r2SCAN run on C2Cs3NaO6 [P-3m1] finished: mean Bader basin volume (Cs) = 33.9 Å³, mean Bader basin volume (Na) = 9.8 Å³, mean Bader basin volume (C) = 3.4 Å³, mean Bader basin volume (O) = 17.2 Å³
r2SCAN run on LaLiO6RaTe [F-43m] finished: mean Bader charge (Li) = 0.91 e, mean Bader charge (Ra) = 1.62 e, mean Bader charge (La) = 2.23 e, mean Bader charge (Te) = 3.38 e, mean Bader charge (O) = -1.36 e
r2SCAN+rVV10 run on Np2Rb3Se6Y [C2/m] finished: electron density of states mass = 0.84 m_e, effective density of conduction states at 300 K = 1.9e+19 per cm³, distance to the next conduction band of its spin = 0.24 eV, distance to the conduction bottom of the other spin = 0.31 eV, hole mass = 1.4 m_e, hole density of states mass = 1.1 m_e
r2SCAN+U run on Ba3Fe2RuO9 [P63mc] finished: volume = 13.4 Å³/atom
r2SCAN run on Na4CePu3S8 [R-3m] finished: energy above hull = 0.0 meV/atom, cohesive energy = 4.58 eV/atom, density = 5.26 g/cm³
r2SCAN+rVV10 shifted to the HSE06 gap run on C13H8BrNOS [P21] finished: refractive index at long wavelengths = 1.93, electronic permittivity = 3.71, refractive index at 589 nm = 2.02, birefringence at long wavelengths = 0.445, birefringence at 589 nm = 0.549, Abbe number = 12
r2SCAN run on 3R-CaGe2 finished: quadrupole coupling size (Ge) = 39.3 MHz, highest NQR line (Ge) = 6.56 MHz
r2SCAN+U run on MnNbO8Ti2 [Cmmm] finished: distance to the next valence band of its spin = 0.63 eV